We ran r2SCAN on orthorhombic Sc3NiC4 (#71) and found that its density of electronic states g(E) within roughly 0.2 eV on either side of the Fermi level is 0.227 states/eV per atom.

When tetragonal Ta2RuCo (#123) is calculated with PBEsol (remark: not the ground state), the density of electronic states g(E) within roughly 0.2 eV on either side of the Fermi level is 1.099 states/eV per atom, the mean Fermi speed is 2.811 10⁵ m/s, the electron spin polarization in an energy window around EF is -10.84 % and the largest on-site spin moment is 1.043 Bohr magnetons.

When rhombohedral TiNbN2 (#166) is calculated with LDA, the density of electronic states g(E) within roughly 0.2 eV on either side of the Fermi level is 0.429 states/eV per atom and the mean Fermi speed is 7.129 10⁵ m/s.

We ran BLYP on cubic IrCu (#221) and found that its density of electronic states g(E) within roughly 0.2 eV on either side of the Fermi level is 1.777 states/eV per atom and its mean Fermi speed is 3.143 10⁵ m/s.

When AuAl3 (Fm-3m) (on the lattice of AuGa3) is calculated with PBEsol (remark: doubtful), the density of electronic states g(E) within roughly 0.2 eV on either side of the Fermi level is 0.344 states/eV per atom.

We ran PBE on orthorhombic MgZn2Se3 (#71) (remark: doubtful) and found that its density of electronic states g(E) within roughly 0.2 eV on either side of the Fermi level is 0.089 states/eV per atom.

We ran PBEsol on hexagonal HfZr3N4 (#187) (under biaxial strain of -1.5% in the (0001) plane) (remark: doubtful: the k-mesh, or the interpolation on it, may be too coarse) and found that its density of electronic states g(E) within roughly 0.2 eV on either side of the Fermi level is 0.291 states/eV per atom.

When monoclinic CoPdNi2Ge4 (#6) is calculated with PBE, the density of electronic states g(E) within roughly 0.2 eV on either side of the Fermi level is 0.314 states/eV per atom.

When rhombohedral GaVSi2 (#160) is calculated with LDA, the density of electronic states g(E) within roughly 0.2 eV on either side of the Fermi level is 0.795 states/eV per atom and the mean Fermi speed is 4.666 10⁵ m/s.

When Au3Pd (Pmmn) (on the lattice of Au3In) is calculated with PBE, the density of electronic states g(E) within roughly 0.2 eV on either side of the Fermi level is 0.342 states/eV per atom.

We ran LAK on cubic Sn5Ge3 (#215) (under biaxial strain of +2.4% in the (001) plane) and found that its density of electronic states g(E) within roughly 0.2 eV on either side of the Fermi level is 0.016 states/eV per atom.

When Li7Mg (P-6m2) (+1.6% biaxial strain in the (0001) plane) is calculated with PBEsol, the density of electronic states g(E) within roughly 0.2 eV on either side of the Fermi level is 0.494 states/eV per atom.

We ran rSCAN on tetragonal NbAu (#129) and found that its density of electronic states g(E) within roughly 0.2 eV on either side of the Fermi level is 0.615 states/eV per atom.

When trigonal HfMoN2 (#164) (under biaxial strain of +2% in the (0001) plane) is calculated with PW91, the density of electronic states g(E) within roughly 0.2 eV on either side of the Fermi level is 0.317 states/eV per atom and the mean Fermi speed is 3.767 10⁵ m/s.

When hexagonal diamond Sn (under biaxial strain of -3% in the (11-20) plane) is calculated with PBE, the density of electronic states g(E) within roughly 0.2 eV on either side of the Fermi level is 0.069 states/eV per atom, the strain-induced change in total energy is 16.41 meV atom⁻¹ and the mean biaxial stress (tension positive) is -2.387 GPa.

We ran PBE on rhombohedral ZrTaC (#160) and found that its density of electronic states g(E) within roughly 0.2 eV on either side of the Fermi level is 0.624 states/eV per atom and its mean Fermi speed is 4.073 10⁵ m/s.

We ran PBE on cubic LiPdGa2 (#225) and found that its density of electronic states g(E) within roughly 0.2 eV on either side of the Fermi level is 0.261 states/eV per atom and its mean Fermi speed is 10.06 10⁵ m/s.

We ran PBEsol on rhombohedral PdCoSi4 (#166) (at 1.5 GPa) and found that its density of electronic states g(E) within roughly 0.2 eV on either side of the Fermi level is 0.174 states/eV per atom.

We ran PBEsol on cubic MnPd2Cu (#225) and found that its density of electronic states g(E) within roughly 0.2 eV on either side of the Fermi level is 0.267 states/eV per atom, its electron spin polarization in an energy window around EF is 10.22 % and its largest on-site spin moment is 3.785 Bohr magnetons.

We ran PBEsol on tetragonal Ti2CN (#123) ([100] axis strained uniaxially by -1.6%) and found that its density of electronic states g(E) within roughly 0.2 eV on either side of the Fermi level is 0.305 states/eV per atom, its mean Fermi speed is 6.165 10⁵ m/s, its strain-induced change in total energy is 3.931 meV atom⁻¹ and its stress along the uniaxial loading direction (positive for tension) is -8.262 GPa.

We ran AM05 on orthorhombic NbMoCo2 (#65) and found that its density of electronic states g(E) within roughly 0.2 eV on either side of the Fermi level is 0.944 states/eV per atom and its mean Fermi speed is 4.032 10⁵ m/s.

When hexagonal WVSb2 (#187) is calculated with rSCAN, the density of electronic states g(E) within roughly 0.2 eV on either side of the Fermi level is 0.392 states/eV per atom, the mean Fermi speed is 3.800 10⁵ m/s, the electron spin polarization in an energy window around EF is 36.49 % and the largest on-site spin moment is 1.186 Bohr magnetons.

We ran PBEsol on MoCo9 (P-6m2) (-0.8% biaxial strain in the (0001) plane) and found that its density of electronic states g(E) within roughly 0.2 eV on either side of the Fermi level is 0.935 states/eV per atom, its electron spin polarization in an energy window around EF is -41.21 %, its largest on-site spin moment is 1.645 Bohr magnetons, its strain-induced change in total energy is 2.082 meV atom⁻¹ and its mean biaxial stress (tension positive) is -3.854 GPa.

When trigonal TaV4CN4 (#156) is calculated with PBE, the density of electronic states g(E) within roughly 0.2 eV on either side of the Fermi level is 0.427 states/eV per atom.